{"compound": "acetic acid adsorbed on TiN(111), with a full layer of O in the places of the next N", "system": "coverage 1.08 per nm², intact", "method": "rev-vdW-DF2", "remark": "an idealized termination; at best metastable, as a reacted form is lower in r2SCAN+rVV10; a bond of the surface opens", "minimum O-Ti distance between adsorbate O and surface Ti [Å]": 2.00}